DFT results

An interstitial sulfur atom in Pt (platinum) in Fm-3m, no. 225 (ground-state configuration, S adjacent to 4 Pt) was studied in r²SCAN (remark: run without spin, though r2SCAN would give the crystal moments), where its Bader charge of S equals 0.16 e and its Bader volume of S equals 10.6 Å³.
one sulfur atom introduced into the amorphous Ta2N structure (in one cell, at the highest saddle of the easiest endless path, with nearby atoms Ta 2.23, Ta 2.26, Ta 2.30, Ta 2.53, Ta 2.68 Å away) was studied in r²SCAN (remark: a learned potential made the glass), where its Bader charge of S equals -1.41 e, its rough partial volume of S equals 19.7 Å³ and its largest displacement of a host atom (one of Ta) equals 0.60 Å.